Within DFT (PBEsol), Ba2VMoO6 in No. 225 (under 10 GPa) is found to have a lattice constant a of 7.786 Å, a density of 7.283 g/cm³, a mean distance to the nearest neighbour of 2.094 Å and a mean distance from the V site to its 6 nearest neighbours of 1.924 Å.

Within r2SCAN meta-GGA, VW3 in Immm (-1.6% biaxial strain in the (010) plane) is found to have a lattice constant a of 3.080 Å, a lattice constant b of 4.491 Å, a lattice constant c of 8.679 Å, a density of 16.66 g/cm³, a mean distance to the nearest neighbour of 2.654 Å and a shortest distance from V to its first shell of neighbours of 2.647 Å.